With a mean-field microkinetic model on optB88-vdW//rev-vdW-DF2 (worse than guessing on published processes), we obtain for thermal rhodium ALD on Rh(211) with CpRh(ethylene)2 pulsed first and O2 second (doses: 10 Pa for 2 s then 100 Pa for 10 s, with 5 s purges) (remark: this model missed its lab check; every site acts as a step edge in the model; the precursor already loosens a ligand as it lands; the model has no sink for the precursor's carbon, so any that stays limits growth; saturation is unsure, as dense layers rebuild the surface; near this end, the cycles swing, perhaps falsely, and their mean is taken) a low-temperature edge of the ALD window for temperatures scanned from 50 to 400 °C of 175 °C.

With a mean-field microkinetic model on r2SCAN+rVV10//rev-vdW-DF2 (worse than guessing on published processes), we obtain for thermal ALD of Ru on Ru(0001) from Ru(dmbd)(CO)3, then O2 (doses: 10 Pa for 2 s then 100 Pa for 10 s, with 5 s purges, dmbd: 2,3-dimethylbutadiene) (remark: this model missed its lab check; the model has no sink for the precursor's carbon, so any that stays limits growth; the window has gaps; near this end, may be a numerical spike) a low-temperature edge of the ALD window for temperatures scanned from 50 to 400 °C of 200 °C.

With a mean-field microkinetic model on r2SCAN+rVV10//rev-vdW-DF2 (worse than guessing on published processes), we obtain for thermal ALD of iridium on Ir(211) from cyclopentadienylbis(ethylene)iridium(I) with consecutive O3 and H2 pulses (doses: 10 Pa for 2 s then 100 Pa for 10 s then 100 Pa for 10 s, with 5 s purges) (remark: this model missed its lab check; every site acts as a step edge in the model; the precursor already loosens a ligand as it lands; the model has no sink for the precursor's carbon, so any that stays limits growth; the window has gaps; near this end, the cycles swing, perhaps falsely, and their mean is taken) a low-temperature edge of the ALD window for temperatures scanned from 50 to 400 °C of 50 °C.

With a mean-field microkinetic model on rev-vdW-DF2 (worse than guessing on published processes), we obtain for thermal ALD of Mo3Si on Si-terminated Mo3Si(110) using MoCl4, SiCl4 and H2 in sequence (doses: 10 Pa for 2 s then 100 Pa for 10 s then 100 Pa for 10 s, with 5 s purges) (remark: this model missed its lab check; rests on which adsorbates are assumed to crowd each other; the precursor may go on decomposing, so the real window may end far lower; the film may be impure; a dose's limit may be the assumed depth at some temperatures) a low-temperature edge of the ALD window for temperatures scanned from 50 to 400 °C of 125 °C and an upper bound of the ALD temperature window, 50–400 °C scan of 175 °C.

With a mean-field microkinetic model on optB88-vdW//rev-vdW-DF2 (worse than guessing on published processes), we obtain for thermal ALD of Mo on Mo(110) using Cp2MoH2 followed by O2 (doses: 10 Pa for 2 s then 100 Pa for 10 s, with 5 s purges) (remark: this model missed its lab check; the model has no sink for the precursor's carbon, so any that stays limits growth; saturation is unsure, as dense layers rebuild the surface) a low-temperature edge of the ALD window for temperatures scanned from 50 to 400 °C of 400 °C.

Calculations on TaSi2-on-TaSi2(10-12) thermal ALD (Si-terminated starting surface, TaCl5 pulse then Si3H8 pulse) (doses: 10 Pa for 2 s then 100 Pa for 10 s, with 5 s purges) with a mean-field microkinetic model on optB88-vdW//rev-vdW-DF2 (worse than guessing on published processes) (remark: this model missed its lab check; some by-products' volatility is assumed; saturation is unsure, as dense layers rebuild the surface; a dose's limit may be the assumed depth at some temperatures) yield a low-temperature edge of the ALD window for temperatures scanned from 50 to 400 °C of 275 °C and an upper bound of the ALD temperature window, 50–400 °C scan of 400 °C.

With a mean-field microkinetic model on r2SCAN+rVV10//rev-vdW-DF2 (worse than guessing on published processes), we obtain for thermal ABC-type ALD of IrAl (A = Ir(CH2CHCH2)3, B = AlI3, C = H2) on Al/Ir-terminated IrAl(110) (doses: 10 Pa for 2 s then 100 Pa for 10 s then 100 Pa for 10 s, with 5 s purges) (remark: this model missed its lab check; the model has no sink for the precursor's carbon, so any that stays limits growth) a low-temperature edge of the ALD window for temperatures scanned from 50 to 400 °C of 175 °C.

Calculations on the CpRh(CO)2/purge/SiH2I2/purge sequence for thermal RhSi ALD on MnP-structured RhSi(011) with Si termination (cell axes b < a < c) (doses: 10 Pa for 2 s then 100 Pa for 10 s, with 5 s purges) with a mean-field microkinetic model on rev-vdW-DF2 (worse than guessing on published processes) (remark: this model missed its lab check; the model has no sink for the precursor's carbon, so any that stays limits growth; some by-products' volatility is assumed; the precursor may go on decomposing, so the real window may end far lower; the film may be impure) yield a low-temperature edge of the ALD window for temperatures scanned from 50 to 400 °C of 375 °C.

Calculations on thermal ALD of TiSi2 on Si-terminated C49-TiSi2(021) (axes a < c < b) from TiI4, then SiH4, then H2 (doses: 10 Pa for 2 s then 100 Pa for 10 s then 100 Pa for 10 s, with 5 s purges) with a mean-field microkinetic model on r2SCAN+rVV10//rev-vdW-DF2 (worse than guessing on published processes) (remark: this model missed its lab check; some by-products' volatility is assumed) yield a low-temperature edge of the ALD window for temperatures scanned from 50 to 400 °C of 300 °C and an upper bound of the ALD temperature window, 50–400 °C scan of 400 °C.

Calculations on thermal ALD of NiSi2 on Si-terminated NiSi2(111) using Ni(allyl)Cp followed by Si2H6 (doses: 10 Pa for 2 s then 100 Pa for 10 s, with 5 s purges) with a mean-field microkinetic model on r2SCAN+rVV10//rev-vdW-DF2 (worse than guessing on published processes) (remark: this model missed its lab check; growth from the precursor alone may be false; the model has no sink for the precursor's carbon, so any that stays limits growth; a dose's limit may be the assumed depth at some temperatures) yield a low-temperature edge of the ALD window for temperatures scanned from 50 to 400 °C of 200 °C.

Calculations on thermal atomic layer deposition of WSi2 from WCl5, followed by SiH4 and then H2, on the Si-terminated (112) surface of tetragonal WSi2 (doses: 10 Pa for 2 s then 100 Pa for 10 s then 100 Pa for 10 s, with 5 s purges) with a mean-field microkinetic model on r2SCAN+rVV10//rev-vdW-DF2 (worse than guessing on published processes) (remark: this model missed its lab check; some by-products' volatility is assumed; saturation is unsure, as dense layers rebuild the surface; a dose's limit may be the assumed depth at some temperatures) yield a low-temperature edge of the ALD window for temperatures scanned from 50 to 400 °C of 400 °C and an upper bound of the ALD temperature window, 50–400 °C scan of 400 °C.

Calculations on PtSi growth on Si-terminated PtSi(011) (unit cell with b < a < c) by thermal ALD with PtCl2(CO)2 dosed first and Si2H6 second (doses: 10 Pa for 2 s then 100 Pa for 10 s, with 5 s purges) with a mean-field microkinetic model on RPBE//rev-vdW-DF2 (worse than guessing on published processes) (remark: this model missed its lab check; growth from the precursor alone may be false; the model has no sink for the precursor's carbon, so any that stays limits growth; some by-products' volatility is assumed; saturation is unsure, as dense layers rebuild the surface; a dose's limit may be the assumed depth at some temperatures) yield a low-temperature edge of the ALD window for temperatures scanned from 50 to 400 °C of 325 °C.